Computed values

1. Sr2NF (space group Fd-3m), (001) surface, 10.6 Å film: SevenNet-l3i5 (machine-learned potential) surface energy 0.41 J/m^2